Computed values

Q: What does RPBE give for Ti-site Ag at the (113) twin boundary in the C54 phase of TiSi2 (solute coverage of one atom per 0.72 nm², a < b < c setting) (remark: not checked against measurements; may depend strongly on the coverage; the fracture surfaces are metastable)?
A: The Rice-Wang change in the work of separation per solute atom (negative if embrittling) (solute left where the cleavage finds it) is -0.51 eV.

Q: What does RPBE give for N at the coincidence interface of Rh(111) with bcc Ta(110) (1 solute per 0.75 nm², 6:5 surface unit cell match, twist angle 19.5°, Ta strain -0.4% and -2.4%) (remark: the same calculation in r2SCAN missed its lab check; an idealized interface, with no sites tried inside the Ta; the conductor would break within itself first)?
A: The Rice-Wang change in the work of separation per solute atom (negative if embrittling) (solute on the Rh fracture surface) is 1.31 eV.

Q: What does RPBE give for O solute at the Σ13 (510)/[001] symmetrical tilt grain boundary of bcc W (one impurity atom per 0.77 nm²) (remark: only its sign in r2SCAN was checked against measurements; the fracture surfaces are metastable)?
A: The Rice-Wang change in the work of separation per solute atom (negative if embrittling) (solute at its most stable site on either fracture surface) is -2.19 eV.

Task: estimate the RPBE result for Mo at the coincidence boundary between Ru (0001) and hexagonal wurtzite AlN (000-1) terminated by N (one solute atom per 0.76 nm², with AlN strained 0.5% and 0.5% to fit a 4:3 surface-cell match at 30° rotation) (remark: the same calculation in r2SCAN missed its lab check; an idealized interface, with no sites tried inside the AlN; includes a transfer of charge that parted faces wouldn't have).
Answer: Rice-Wang change in the work of separation per solute atom (negative if embrittling) (solute on the AlN fracture surface) -1.36 eV

Task: estimate the DFT (r2SCAN) result for Pt at the Σ3 (112)[1-10] symmetric tilt grain boundary in fcc Cu (one solute atom per 0.63 nm²) (remark: only its sign was checked against measurements).
Answer: Rice-Wang change in the work of separation per solute atom (negative if embrittling) (solute left where the cleavage finds it) 0.08 eV and change in the work of separation per area (solute left where the cleavage finds it) 0.02 J/m²

Task: estimate the RPBE result for an Co atom replacing Mo at the coincident-lattice interface between tetragonal MoSi2(110) and the Si-terminated (111) face of 3C-SiC (one solute atom per 0.71 nm², with SiC strained -2% and -2.3% to fit a 4:9 surface-cell match at 0.1° rotation) (remark: the same calculation in r2SCAN missed its lab check; an idealized interface, with no sites tried inside the SiC).
Answer: Rice-Wang change in the work of separation per solute atom (negative if embrittling) (solute on the MoSi2 fracture surface) -0.35 eV

Task: estimate the DFT (r2SCAN) result for substitutional Co on the Ti site at the coherent C54 TiSi2(001)/O-terminated α-quartz SiO2(0001) interface (area per solute 0.59 nm², commensurate at 1:1 surface cells, twist angle of 0.1°, in-plane strains of -2.9% and -3.4% in SiO2, lattice axes labelled a < b < c) (remark: this method missed its lab check; an idealized interface, with no sites tried inside the SiO2; the host has moments that may be an artifact; the conductor would break within itself first; the fracture surfaces are metastable; the bare oxygen-rich face may have a lower form).
Answer: Rice-Wang change in the work of separation per solute atom (negative if embrittling) (solute on the TiSi2 fracture surface) -1.10 eV and change in the work of separation per area (solute on the TiSi2 fracture surface) -0.30 J/m²

Task: estimate the DFT (r2SCAN) result for Ge at the Mo/TiN coincidence phase boundary, (110) plane of Mo against the N-terminated (111) plane of TiN (one solute atom per 0.98 nm², with TiN strained 0.2% and -2.7% to fit a 14:13 surface-cell match at 0.8° rotation) (remark: this method missed its lab check; an idealized interface, with no sites tried inside the TiN; the fracture surfaces are metastable).
Answer: Rice-Wang change in the work of separation per solute atom (negative if embrittling) (solute on the TiN fracture surface) -1.52 eV and change in the work of separation per area (solute on the TiN fracture surface) -0.25 J/m²

Task: estimate the RPBE result for Ge segregant at the N-terminated Rh(111)/TiN(111) coincidence interface (one solute atom per 1.00 nm², with TiN strained -0.4% and -0.4% to fit a 16:13 surface-cell match at 13.9° rotation) (remark: the same calculation in r2SCAN missed its lab check; an idealized interface, with no sites tried inside the TiN).
Answer: Rice-Wang change in the work of separation per solute atom (negative if embrittling) (solute on the Rh fracture surface) -0.74 eV

Q: What does DFT (r2SCAN) give for Ar at the Σ5 (210)[001] symmetric tilt grain boundary in bcc Mo (one solute atom per 0.89 nm²) (remark: only its sign was checked against measurements)?
A: The Rice-Wang change in the work of separation per solute atom (negative if embrittling) (solute at its most stable site on either fracture surface) is -6.51 eV and the change in the work of separation per area (solute at its most stable site on either fracture surface) is -1.17 J/m².

Q: What does DFT (PBEsol) give for Ti replacing Mo at the (211) twin in C11b-structured MoSi2 (one impurity atom per 0.85 nm²) (remark: not checked against measurements)?
A: The Rice-Wang change in the work of separation per solute atom (negative if embrittling) (solute at its most stable site on either fracture surface) is -0.23 eV.

Q: What does RPBE give for Ir (fcc) sigma-3 (112)[1-10] symmetric tilt grain boundary containing Ti (one impurity atom per 0.72 nm²) (remark: only its sign in r2SCAN was checked against measurements)?
A: The Rice-Wang change in the work of separation per solute atom (negative if embrittling) (solute at its most stable site on either fracture surface) is -0.35 eV.

Q: What does RPBE give for Ti substituting for Al at the coincidence interface of Al-terminated θ-CuAl2(001) with Ti(0001) (1 solute per 1.08 nm², 3:15 surface unit cell match, twist angle 15°, Ti strain 0.1% and -3.6%) (remark: the same calculation in r2SCAN missed its lab check; an idealized interface, with no sites tried inside the Ti; the partner has distorted; the interface was relaxed in a higher electronic state; the conductor would break within itself first; the fracture surfaces are metastable)?
A: The Rice-Wang change in the work of separation per solute atom (negative if embrittling) (solute on the CuAl2 fracture surface) is 0.26 eV.

Q: What does DFT (PBEsol) give for C replacing Si at the Ti-terminated TiN(111)/C54 TiSi2(001) coincidence interface (area per solute 1.38 nm², commensurate at 7:19 surface cells, twist angle of 4.2°, in-plane strains of -3.1% and -3.6% in TiN, lattice axes labelled a < b < c) (remark: the same calculation in r2SCAN missed its lab check; an idealized interface, with no sites tried inside the TiN; the host has moments that may be an artifact; the interface was relaxed in a higher electronic state; the fracture surfaces are metastable; the conductor would break within itself first)?
A: The Rice-Wang change in the work of separation per solute atom (negative if embrittling) (solute on the TiSi2 fracture surface) is -0.96 eV.

Task: estimate the DFT (r2SCAN) result for B at the coincidence boundary between Ir (111) and hexagonal wurtzite AlN (000-1) terminated by N (one solute atom per 0.77 nm², with AlN strained 1% and 1% to fit a 4:3 surface-cell match at 30° rotation) (remark: this method missed its lab check; an idealized interface, with no sites tried inside the AlN; the fracture surfaces are metastable).
Answer: Rice-Wang change in the work of separation per solute atom (negative if embrittling) (solute on the Ir fracture surface) -0.74 eV and change in the work of separation per area (solute on the Ir fracture surface) -0.15 J/m²

Task: estimate the DFT (r2SCAN) result for Ag at the (10-13)[1-210] symmetric tilt grain boundary of hcp Ru (one impurity atom per 0.67 nm²) (remark: only its sign was checked against measurements; the host has moments that may be an artifact).
Answer: Rice-Wang change in the work of separation per solute atom (negative if embrittling) (solute at its most stable site on either fracture surface) -1.65 eV and change in the work of separation per area (solute at its most stable site on either fracture surface) -0.40 J/m²

Q: What does RPBE give for Al substituting for Ni at the Si-terminated NiSi2(111)/N-terminated TiN(111) coincidence interface (one solute atom per 0.88 nm², with TiN strained -2.8% and -2.8% to fit a 7:12 surface-cell match at 10.9° rotation) (remark: the same calculation in r2SCAN missed its lab check; an idealized interface, with no sites tried inside the TiN; the conductor would break within itself first; the fracture surfaces are metastable)?
A: The Rice-Wang change in the work of separation per solute atom (negative if embrittling) (solute on the NiSi2 fracture surface) is -1.22 eV.

Q: What does DFT (r2SCAN) give for Mn substituting for Si at the coincidence interface of Si-terminated CoSi2(111) with N-terminated WC-type TaN(0001) (one solute atom per 0.86 nm², matched at 7:12 surface cells, rotated by 10.9°, TaN strained by -2.2% and -2.2%) (remark: this method missed its lab check; an idealized interface, with no sites tried inside the TaN; a lower structure may exist; the clean interface may be only metastable; the conductor would break within itself first; the fracture surfaces are metastable)?
A: The Rice-Wang change in the work of separation per solute atom (negative if embrittling) (solute on the CoSi2 fracture surface) is 0.13 eV and the change in the work of separation per area (solute on the CoSi2 fracture surface) is 0.02 J/m².

Q: What does DFT (PBEsol) give for Cu substituting for Sc at the coincidence interface of Al3Sc(111) with N-terminated WC-type TaN(0001) (one solute atom per 0.87 nm², matched at 1:4 surface cells, rotated by 0°, TaN strained by -1.6% and -1.6%) (remark: the same calculation in r2SCAN missed its lab check; an idealized interface, with no sites tried inside the TaN; the conductor would break within itself first; the fracture surfaces are metastable)?
A: The Rice-Wang change in the work of separation per solute atom (negative if embrittling) (solute on the Al3Sc fracture surface) is -0.20 eV.

Task: estimate the RPBE result for Mn at the coincidence-lattice interface of Ru(0001) on Ti(0001) (1 solute per 1.01 nm², 16:13 surface unit cell match, twist angle 13.9°, Ti strain 2.2% and 2.2%) (remark: the same calculation in r2SCAN missed its lab check; an idealized interface, with no sites tried inside the Ti; the conductor would break within itself first).
Answer: Rice-Wang change in the work of separation per solute atom (negative if embrittling) (solute on the Ru fracture surface) -0.27 eV

Q: What does DFT (PBEsol) give for Cl_Ni at the Si-terminated NiSi2(111)/Si-terminated 3C-SiC(111) coincidence interface (one solute atom per 1.13 nm², with SiC strained 2.9% and 2.9% to fit a 9:13 surface-cell match at 13.9° rotation) (remark: the same calculation in r2SCAN missed its lab check; an idealized interface, with no sites tried inside the SiC; the conductor would break within itself first; includes a transfer of charge that parted faces wouldn't have)?
A: The Rice-Wang change in the work of separation per solute atom (negative if embrittling) (solute on the SiC fracture surface) is -3.74 eV.

Task: estimate the DFT (PBEsol) result for Mg replacing W at the (211) twin in C11b-structured WSi2 (one impurity atom per 0.85 nm²) (remark: not checked against measurements).
Answer: Rice-Wang change in the work of separation per solute atom (negative if embrittling) (solute left where the cleavage finds it) -2.12 eV

Task: estimate the rev-vdW-DF2 result for aluminum at the coincidence interface joining Mo(110) to a graphene bilayer (1.12 nm² per solute atom, 16:22 coincidence of surface unit cells, 6.2° in-plane rotation, strain in graphene of -0.1% and -2.6%) (remark: the same calculation in r2SCAN missed its lab check; an idealized interface, with no sites tried inside the graphene).
Answer: Rice-Wang change in the work of separation per solute atom (negative if embrittling) (solute on the graphene fracture surface) 3.53 eV

Task: estimate the DFT (r2SCAN) result for Al_Si at the coincidence interface of tetragonal MoSi2(110) with elemental Ru(0001) (1 solute per 1.24 nm², 7:19 surface unit cell match, twist angle 4.2°, Ru strain 1.6% and 1.3%) (remark: this method missed its lab check; an idealized interface, with no sites tried inside the Ru; the conductor would break within itself first).
Answer: Rice-Wang change in the work of separation per solute atom (negative if embrittling) (solute on the Ru fracture surface) 0.52 eV and change in the work of separation per area (solute on the Ru fracture surface) 0.07 J/m²